Calculated properties

TiMo3S6Se2 in Cm, sheet, 1 layer; PBE+D3(BJ); energy of formation -0.84 eV/atom